Simulation summary

Q: What does PBE give for CoPtCu (P3m1) (+3% biaxial strain in the (0001) plane)?
A: The volume is 13.7 Å³/atom.

Task: estimate the PET-OMat-S (machine-learned potential) result for LuNbO4 (P-4m2).
Answer: volume 11.4 Å³/atom